1. CoPdSi (#189), ferromagnetic: LDA DOS within ~0.4 eV of E_F 0.828 states/eV per atom, maximum local spin moment 0.000 Bohr magnetons
2. PdAu (#166): PBE (remark: doubtful) DOS within ~0.4 eV of E_F 0.657 states/eV per atom